According to r2SCAN+rVV10, RuOs2P12 in P-1 (remark: doubtful: it includes the strain energy of another functional's geometry) has an enthalpy of formation of -0.50 eV atom⁻¹.
According to DFT-r2SCAN, LaCo2Zn5 in Immm has a volume of 16.1 Å^3/atom.
According to DFT-r2SCAN, TaNbRu in Fmm2 has a shear modulus (VRH average) of 66.88 GPa, a Hill-averaged Young's modulus of 183.4 GPa, a ΔE_mix vs. I4/mmm Ta2Ru and I4/mmm Nb2Ru of -1.682 meV/atom, a Poisson's ratio (Voigt–Reuss–Hill average) of 0.371, a longitudinal wave velocity of the polycrystalline aggregate of 5.099 km/s and a transverse sound velocity v_t of the polycrystalline aggregate of 2.307 km/s.
At the DFT (LDA) level, a Sc2Si3(100) slab in Fdd2 (film 6.7 angstroms in thickness) shows a work function φ of 3.86 eV.
According to DFT-r2SCAN, the (101) surface of Rb2TeCl6 in I4/m (5.9 Å film) has a valence band maximum below the vacuum level of 6.31 eV.
According to SevenNet-l3i5 (machine-learned potential), an IrNiCu2(110) slab in P4mm (film 9.2 angstroms in thickness) has a specific surface energy of 1.91 J/m².
At the r2SCAN+SOC level, Y4SiGeS2 in I-4m2 (remark: doubtful: it includes the strain energy of another functional's geometry) shows an enthalpy of formation of -1.70 eV atom⁻¹.
At the DFT-HSE06 level, substitutional Si on the C site (SiC) in RbCrC2O6 in R-3 (on 1 of 8 sublattice sites) shows a calculated maximum bandgap in the neighbourhood of the Fermi energy of 4.509 eV, a calculated energy gap between occupied and unoccupied states of 4.509 eV, a total magnetization of the cell of 12 Bohr magnetons and a largest local magnetic moment (spin contribution) of 2.647 Bohr magnetons.
According to DFT-r2SCAN, a NbCo2(10-10) slab in P6_3/mmc (film 4.1 angstroms in thickness) (remark: doubtful) has a specific surface energy of 2.62 J/m².
According to HISS, substitutional Co on the Pd site (CoPd) (6-fold site) in Pd2Ge3 in Pnma (dopant: Co, 6.25%) has a density of electronic states g(E) within roughly 0.4 eV on either side of the Fermi level of 0.184 states/eV per atom.
According to DFT-HSE06, a Ta2Ni3(110) slab in P4/nmm (film 4.4 angstroms in thickness) has a calculated band-gap energy of 0.00 eV.
According to TM, a neutral Ag vacancy (VAg) in Au3Ag in P6_3/mmc (24-atom supercell) (remark: doubtful) has a density of electronic states g(E) within roughly 0.4 eV on either side of the Fermi level of 0.251 states/eV per atom.
At the DFT-PBEsol level, ScTiP in P4/nmm shows a density of electronic states g(E) within roughly 0.2 eV on either side of the Fermi level of 0.927 states/eV per atom, a shear modulus (VRH average) of 73.47 GPa, a Hill-averaged Young's modulus of 185.5 GPa, a C11 of 184.1 GPa, a C12 of 111.4 GPa and a C13 of 80.96 GPa.
At the r2SCAN+rVV10 level, Hg substituting for Zn (8-fold site) in Sc5CoZn4 in P4/mmm (1 in 16) (remark: doubtful: it includes the strain energy of another functional's geometry) shows an energy of substitution of -0.19 eV.
According to r2SCAN+rVV10, V substituting for Ti (6-fold site) in Ti2Ni in Fd-3m (1 in 16) has a density of electronic states g(E) within roughly 0.4 eV on either side of the Fermi level of 1.310 states/eV per atom.
According to DFT-HSE06, Si substituting for Sb in NaBeSb in P63/mmc (1 in 8) has a calculated maximum bandgap in the neighbourhood of the Fermi energy of 1.296 eV and a calculated energy gap between occupied and unoccupied states of 0.000 eV.
According to mBEEF, chalcopyrite CdSiAs2 in I-42d has a calculated band-gap energy of 1.17 eV. As measured, it has a band gap of 1.55 eV (chalcopyrite).
According to DFT-HSE06, ScTiRu6B in F-43m has a density of electronic states g(E) within roughly 0.4 eV on either side of the Fermi level of 0.807 states/eV per atom.
According to DFT-r2SCAN, Sb substituting for V in CV2 in P-3m1 (1 in 18) (remark: doubtful: the average over energy may be far from the value at the Fermi level itself, and can even change the other way) has a density of electronic states g(E) within roughly 0.4 eV on either side of the Fermi level of 0.503 states/eV per atom.
According to DFT (LDA), Ag2CuSnS4 in I-4 (remark: doubtful: it includes the strain energy of another functional's geometry) has an enthalpy of formation of -0.29 eV atom⁻¹.
According to DFT (LDA), a ScPtAgZn(110) slab in F-43m (film 6.8 angstroms in thickness) (remark: doubtful: it includes the strain energy of another functional's geometry) has a specific surface energy of 1.72 J/m².
At the DFT-HSE06 level, a PdAu4Al(010) slab in Amm2 (film 8.0 angstroms in thickness) (remark: doubtful: it includes the strain energy of another functional's geometry) shows a specific surface energy of 1.00 J/m².
According to DFT-HSE06, a Hf5MoN6(10-10) slab in P-62m (film 13.8 angstroms in thickness) has a work function φ of 3.81 eV.
According to HISS, a slab cut parallel to the (010) plane of Ru2CuAl3 (t_film ≈ 12 Å, surface ∥ parent {110}_cubic) has a calculated band-gap energy of 0.00 eV.
According to vdW-DF2, Zn3HgS4 in P6_3mc (remark: doubtful: it includes the strain energy of another functional's geometry) has a ΔE_mix vs. P63mc ZnS and P63mc HgS of 15.74 meV/atom.
According to DFT-r2SCAN, an Ag2Cu3(001) slab in P4/nmm (film 16.4 angstroms in thickness) has a specific surface energy of 1.03 J/m².
According to DFT-PBEsol, a MgLaRhGe2(100) slab in I-4m2 (film 8.3 angstroms in thickness) has a density of electronic states g(E) within roughly 0.2 eV on either side of the Fermi level of 0.606 states/eV per atom.
At the MS-B86bl level, a neutral Cd vacancy (VCd) in CdGa2O4 in P-42m (28-atom supercell) shows a total magnetization of the cell of 2 Bohr magnetons and a largest local magnetic moment (spin contribution) of 0.406 Bohr magnetons.
At the optB88-vdW level, neutral antisite Se on the Hg sublattice (SeHg) in HgZn2Se2Te in P3m1 (pure-element reservoirs, 24-atom supercell) (remark: doubtful: it includes the strain energy of another functional's geometry) shows a defect formation energy of 1.42 eV.
At the HISS level, ScAl5As5Se in P1 shows a density of electronic states g(E) within roughly 0.4 eV on either side of the Fermi level of 0.122 states/eV per atom and a ΔE_mix vs. C2/m Sc6As5Se and C2/m Al6As5Se of 38.68 meV/atom.
At the DFT-HSE06 level, TiAlN in I-4m2 (remark: doubtful: it includes the strain energy of another functional's geometry) shows an enthalpy of formation of -0.79 eV atom⁻¹.
According to DFT-HSE06, a slab cut parallel to the (10-10) plane of YbZnPb (≈8 Å thick, Zn → Hg substitution at the outermost Zn sites) has a work function φ of 4.45 eV.